Calculated properties

Crystal  Symmetry  System  Theory  Remark  Result
RuSc6Te2  #157  Se_Te defect, site fraction 1/6  r²SCAN  -  a 7.679 angstrom; unit-cell parameter c 3.844 angstrom; average distance from the dopant site to its 9 nearest neighbors 2.957 angstrom; volumetric strain based on volume per atom -1.286 %
SnTi2  #194  -  LDA  -  mean density of states in a window of roughly ±0.4 eV centred on EF 0.956 states/eV per atom
L12 Pd3Fe(311) surface  -  slab thickness = 5.8 Å  GGA-PBEsol  -  work function φ 4.67 eV
Zn4Ag3Pt(110) surface  #123  slab thickness = 10.2 Å  GGA-PBEsol  doubtful  mean density of states in a window of roughly ±0.2 eV centred on EF 0.370 states/eV per atom
PtHf3S8  #12  As_S defect (site 3 of 4), site fraction 1/24  PBEsol+SOC  -  net spin magnetization integrated over the cell 0.958 Bohr magnetons; largest atomic spin magnetic moment 0.239 Bohr magnetons; maximum absolute site-resolved orbital moment m_orb 0.015 Bohr magnetons
Mo2Ta3  #166  Vac_Ta^0 defect (next to 6 Mo and 8 Ta), 35-atom cell, Ta-rich growth conditions  r2SCAN+D3(BJ)  -  E_f 5.40 eV
NiRhZrMg  #216  Rh_Zr^0 defect, 32-site supercell, all Δμ = 0 relative to the elemental phases  PET-OMat-S (machine-learned potential)  -  E_f 1.44 eV
α-Bi  -  Y_Bi defect, site fraction 1/32  vdW-DF3-opt2  doubtful: it includes the strain energy of another functional's geometry  energy of substitution -0.97 eV
Ga4NP2Sb(11-20) surface  #156  slab thickness = 7.6 Å  r²SCAN  -  electron affinity 4.04 eV
Pt2VSe4Te2  #12  I_Te defect, site fraction 1/6  optB88-vdW  doubtful: it includes the strain energy of another functional's geometry  energy of substitution -0.65 eV
Zn3Cd4S6Se  #160  Vac_S^0 defect (site 6 of 6), 42-site supercell, all Δμ = 0 relative to the elemental phases  r²SCAN  -  E_f 2.90 eV
Al2Cu3Ni3  #156  -  MS-PBEl  -  mean density of states in a window of roughly ±0.4 eV centred on EF 0.585 states/eV per atom; spin polarization ratio near the Fermi energy -35.69 %; largest atomic spin magnetic moment 0.852 Bohr magnetons
Eu2IrPt3  R-3m  -  MACE-MPA-0 (machine-learned potential)  -  transverse elastic wave velocity in the polycrystal 1.890 km/s; Debye characteristic temperature from elastic data 234.4 K
BeCN2  I-4m2  (100) surface, 5.9 Å film  HSE  -  calculated electronic band gap 5.55 eV
Bi2GaZr3Hf3  #189  -  r²SCAN  -  a 7.622 angstrom; unit-cell parameter c 3.987 angstrom; density 10.73 g cm⁻³; mean nearest-neighbour (NN) spacing 2.857 angstrom; mean Hf–neighbor distance (12 nearest neighbors) 3.136 angstrom
Ga2Cu2Y  #139  Vac_Y^0 defect, simulation box of 25 atoms  HSE  -  mean density of states in a window of roughly ±0.4 eV centred on EF 0.396 states/eV per atom
InAu3Sc2(10-10) surface  #164  slab thickness = 4.1 Å  PET-OMat-S (machine-learned potential)  -  surface energy σ 1.04 J m-2
ScLaO3(11-20) surface  #187  slab thickness = 17.8 Å  r²SCAN  -  electron affinity 3.97 eV
Sn4SSe7  #8  freestanding sheet, 1-layer  GGA-PBEsol  doubtful  average electron effective mass 0.32 mₑ
Cr3V13  #38  Va_V^0 defect (site 5 of 7), 32-atom cell, Cr-rich growth conditions  GGA-PBEsol  -  E_f 2.96 eV
Zn2AuY3  #164  Ni_Au defect, site fraction 1/6  GGA-PBEsol  -  energy of substitution 1.06 eV
Rh9FeNb2  #123  Mn_Fe defect, site fraction 1/4  r²SCAN  -  mean density of states in a window of roughly ±0.4 eV centred on EF 0.709 states/eV per atom; spin polarization ratio near the Fermi energy 9.40 %; net spin magnetization integrated over the cell 15.23 Bohr magnetons; largest atomic spin magnetic moment 3.759 Bohr magnetons
PdSbF6  Fm-3m  (001) surface, 8.3 Å film  PBEsol+DMFT  -  largest local d moment surviving at long times in the paramagnet 0.974 Bohr magnetons; largest instantaneous d-shell magnetic moment 1.015 Bohr magnetons
β-Ge3N4  #176  Rh_Ge defect, site fraction 1/18  GGA-PBEsol  doubtful: differences from other cells or methods may come from unequal k-meshes, smearings or other settings  largest atomic spin magnetic moment 0.375 Bohr magnetons